Computed values

Bismuth replacing magnesium (BiMg) in MgZn$_{3}$Se$_{4}$ in P-43m, No. 215 (alloy with ordered site occupancies) was studied in r²SCAN with HSE06 band edges + a polaron self-interaction correction, where its ZPL energy for hole capture by the 0 charge state equals 2.08 eV, its relaxation energy for hole capture in charge state 0 equals 0.75 eV, its average phonon energy ⟨ħω⟩ for hole trapping at a defect of charge 0 equals 13 meV, its S (Huang–Rhys, lower bound) for h⁺ capture at q = 0 equals 57.8, its classical hole capture barrier (q = 0) equals 0.58 eV and its 300 K emission peak width (FWHM) for capture of a VBM hole by the 0 charge state equals 0.47 eV.
Platinum replacing aluminum (PtAl) in luzonite Ga$_{3}$AlAs$_{4}$ (alloy with ordered site occupancies) was studied in r²SCAN with HSE06 band edges (remark: a lower state may be missing), where its ZPL energy for hole capture by the -1 charge state equals 0.85 eV.
Within DD-RSH-CAM, the ruthenium interstitial (Ru$_{i}$) in MgZn$_{7}$Se$_{8}$ in F-43m, No. 216 (alloy with ordered site occupancies) (remark: a lower state may be missing; this method missed its lab check on levels) is found to have an E$_{ZPL}$ (electron capture, initial charge +2) of 1.98 eV, a relaxation energy E$_{rel}$ (electron capture, initial charge +2) of 0.53 eV, a mean energy of the phonons coupled to electron capture by a center of charge +2 of 22 meV, a lower-bound estimate of the Huang–Rhys parameter S for electron trapping in charge state +2 of 24.7, a classical electron capture barrier for charge state +2 of 0.99 eV and a peak emission energy E$_{em}$ for electron capture at charge +2 (if radiative) of 1.45 eV.
Cobalt replacing germanium (CoGe) in Ge$_{4}$Se$_{3}$S in P-1, No. 2 (at the 2i position of the ordered alloy, a site surrounded by 1 S and 2 Se atoms at 2.53 Å on average) was studied in HSE06 (remark: this method missed its lab check on levels), where its ZPL energy for hole capture by the -1 charge state equals 0.97 eV, its relaxation energy for hole capture in charge state -1 equals 0.32 eV, its average phonon energy ⟨ħω⟩ for hole trapping at a defect of charge -1 equals 16 meV, its S (Huang–Rhys, lower bound) for h⁺ capture at q = -1 equals 19.6, its classical hole capture barrier (q = -1) equals 0.32 eV and its emission maximum assuming radiative hole capture by a center of charge -1 equals 0.65 eV.
Within r²SCAN with HSE06 band edges, the titanium interstitial (Ti$_{i}$) in normal spinel MgAl$_{2}$O$_{4}$ (remark: a lower state may be missing; an unsure finite-size correction) is found to have a ZPL energy for hole capture by the +2 charge state of 4.29 eV, a relaxation energy for hole capture in charge state +2 of 1.35 eV, an average phonon energy ⟨ħω⟩ for hole trapping at a defect of charge +2 of 85 meV, a S (Huang–Rhys, lower bound) for h⁺ capture at q = +2 of 15.9, a classical hole capture barrier (q = +2) of 1.60 eV and a 300 K emission peak width (FWHM) for capture of a VBM hole by the +2 charge state of 0.83 eV.
Rh on Ti's site in cubic SrTiO3 in Pm-3m was studied in r²SCAN with HSE06 band edges, where its E$_{ZPL}$ (electron capture, initial charge 0) equals 1.89 eV, its relaxation energy E$_{rel}$ (electron capture, initial charge 0) equals 0.64 eV, its mean energy of the phonons coupled to electron capture by a center of charge 0 equals 83 meV, its lower-bound estimate of the Huang–Rhys parameter S for electron trapping in charge state 0 equals 7.7, its classical electron capture barrier for charge state 0 equals 0.60 eV and its emission FWHM at 300 K for electron capture in charge state 0 equals 0.57 eV.
Within r²SCAN with HSE06 band edges, Fe on Al's site in Al8SbAs7 in F-43m (an ordered alloy, on the 16e site with 3 As + 1 Sb neighbours at a mean 2.49 Å) (remark: this method missed its lab check on levels) is found to have a ZPL energy for hole capture by the -1 charge state of 1.16 eV, a relaxation energy for hole capture in charge state -1 of 0.09 eV and a 300 K emission peak width (FWHM) for capture of a VBM hole by the -1 charge state of 0.16 eV.
Within r²SCAN with HSE06 band edges, the silver interstitial (Ag$_{i}$) in HfZrO$_{4}$ in Cmmm, No. 65 (remark: a lower state may be missing; the carriers may be the host's own) is found to have an E$_{ZPL}$ (electron capture, initial charge +2) of 3.67 eV, a relaxation energy E$_{rel}$ (electron capture, initial charge +2) of 1.06 eV, a mean energy of the phonons coupled to electron capture by a center of charge +2 of 59 meV, a classical electron capture barrier for charge state +2 of 1.61 eV and an emission FWHM at 300 K for electron capture in charge state +2 of 0.65 eV.
Palladium replacing titanium (PdTi) in tetragonal BaTiO$_{3}$ was studied in r²SCAN with HSE06 band edges (remark: the perfect host is probably unstable at 0 K), where its ZPL energy for hole capture by the -1 charge state equals 1.79 eV, its relaxation energy for hole capture in charge state -1 equals 0.94 eV, its average phonon energy ⟨ħω⟩ for hole trapping at a defect of charge -1 equals 60 meV, its S (Huang–Rhys, lower bound) for h⁺ capture at q = -1 equals 15.7, its classical hole capture barrier (q = -1) equals 0.19 eV and its 300 K emission peak width (FWHM) for capture of a VBM hole by the -1 charge state equals 0.62 eV.
Within DD-RSH-CAM, ruthenium replacing aluminum (RuAl) in InAlP$_{2}$ in P-4m2, No. 115 is found to have a ZPL energy for hole capture by the -1 charge state of 1.32 eV, a relaxation energy for hole capture in charge state -1 of 0.29 eV, an average phonon energy ⟨ħω⟩ for hole trapping at a defect of charge -1 of 34 meV, a S (Huang–Rhys, lower bound) for h⁺ capture at q = -1 of 8.5, a classical hole capture barrier (q = -1) of 0.92 eV and an emission maximum assuming radiative hole capture by a center of charge -1 of 1.03 eV.
Within r²SCAN+rVV10 with HSE06 band edges + a polaron self-interaction correction, barium replacing zinc (BaZn) in MgZnSe$_{2}$ in P-4m2, No. 115 (alloy with ordered site occupancies) is found to have an E$_{ZPL}$ (electron capture, initial charge +1) of 2.62 eV, a relaxation energy E$_{rel}$ (electron capture, initial charge +1) of 0.40 eV, a mean energy of the phonons coupled to electron capture by a center of charge +1 of 25 meV, a classical electron capture barrier for charge state +1 of 3.05 eV and an emission FWHM at 300 K for electron capture in charge state +1 of 0.35 eV.
Within r²SCAN with HSE06 band edges, nickel replacing hafnium (NiHf) in zircon-type HfSiO$_{4}$ (remark: this method missed its lab check on levels) is found to have an E$_{ZPL}$ (electron capture, initial charge -1) of 5.25 eV, a relaxation energy E$_{rel}$ (electron capture, initial charge -1) of 0.95 eV, a mean energy of the phonons coupled to electron capture by a center of charge -1 of 68 meV, a lower-bound estimate of the Huang–Rhys parameter S for electron trapping in charge state -1 of 13.9, a classical electron capture barrier for charge state -1 of 4.86 eV and an emission FWHM at 300 K for electron capture in charge state -1 of 0.64 eV.